crystal & symmetry & functional & remark & n & birefringence Δn & observed \\
\hline
alpha-BiB3O6 & C2 & HSE06+D3 & of the electrons alone, at long wavelengths & 1.80 & 0.159 & refractive index 1.9518 (at 589 nm, greatest principal value) \\
Ba9SrTi10O30 & P4 & HSE06+D3 & of the electrons alone, at long wavelengths & 2.27 & 0.0701 & - \\
BaSm2ZnO5 (barium samarium zinc oxide) & Pnma, orthorhombic & HSE06+D3 & of the electrons alone, at long wavelengths & 2.02 & 0.0242 & - \\
dolomite CaMg(CO3)2 & R-3 & PBE0 & of the electrons alone, at long wavelengths & 1.60 & 0.162 & refractive index 1.626 (dolomite, single crystal, at 589 nm, mean of the principal indices), size of the birefringence 0.185 (dolomite, at 589 nm) \\